DFT results

crystal, space group, method, volume per atom [Å³/atom]
ZrRu6Si5, #65, HSE06, 13.0